Mo(110) (clean surface), reaction [C4H9S]* + AlCl3 → Cl* + [C4H9S]AlCl2* at a full inhibitor layer of butanethiol (bound by BuSH → C4H9S* + ½ H2; 5.9 per nm²), less one molecule per cell,, 1.54 nm² cell / r2SCAN+rVV10 / reacting Al-S distance at the transition state 3.46 Å / reacting Al-Cl distance at the transition state 2.30 Å / reacting Cl-Mo distance at the transition state 2.99 Å / reacting S-Mo distance at the transition state 2.47 Å